At the DFT (r2SCAN) level, InAl$_{3}$AsBi$_{3}$ (Cm) (ε$_{biax}$ = +1.2% in the (001) plane) shows a longest distance from Al to its first shell of neighbours of 2.823 Å and a strain normal to the (001) plane of -0.994 %.
According to DFT-PBE, monoclinic aluminum niobate (ε$_{biax}$ = +3% in the (100) plane) has a longest distance from Al to its first shell of neighbours of 2.030 Å and a strain normal to the (100) plane of -2.383 %.
At the DFT-PBEsol level, Al$_{2}$Zn$_{3}$Ge$_{3}$N$_{8}$ (Cmm2) (ε$_{biax}$ = +0.75% in the (001) plane) shows a longest distance from Al to its first shell of neighbours of 2.007 Å and a strain normal to the (001) plane of -1.016 %.
At the DFT-PBE level, Al$_{5}$Cu$_{3}$ (Pm) (+2% uniaxial strain parallel to [100]) shows a longest distance from Al to its first shell of neighbours of 2.932 Å and a mean transverse strain of -0.610 %.
At the DFT-PBEsol level, AlInMgO$_{4}$ (Imma) (+2% uniaxial strain parallel to [001]) shows a longest distance from Al to its first shell of neighbours of 1.983 Å and a mean transverse strain of -0.733 %.
According to DFT (r2SCAN), Al$_{8}$ZrBa (C2/m) (+3.6% uniaxial strain parallel to [010]) has a longest distance from Al to its first shell of neighbours of 3.285 Å and a mean transverse strain of -1.059 %.
According to DFT-PBEsol, Al$_{4}$AgNiCo$_{2}$ (Pmmm) (-1.5% uniaxial strain parallel to [100]) has a longest distance from Al to its first shell of neighbours of 3.036 Å and a mean transverse strain of 0.618 %.
According to DFT-PBEsol, AlCu$_{2}$LaO$_{4}$ (C2/m) (under 10 GPa) has a longest distance from Al to its first shell of neighbours of 1.982 Å and a change in volume of -7.320 %.
According to DFT-PBEsol, Al$_{2}$NiCo (Cmmm) (ε$_{biax}$ = +1% in the (001) plane) has a longest distance from Al to its first shell of neighbours of 2.944 Å and a strain normal to the (001) plane of -1.081 %.
At the PBE+D3(BJ) level, AlGa$_{2}$B$_{3}$N$_{6}$ (Amm2) (under 3 GPa) shows a longest distance from Al to its first shell of neighbours of 1.715 Å and a change in volume of -7.419 %.
At the DFT-PBEsol level, AlGa$_{6}$As$_{6}$Sb (Cm) (under 2 GPa) shows a longest distance from Al to its first shell of neighbours of 2.583 Å and a change in volume of -2.723 %.
According to rev-vdW-DF2, AlB$_{2}$N$_{3}$ (Amm2) has a longest distance from Al to its first shell of neighbours of 1.811 Å.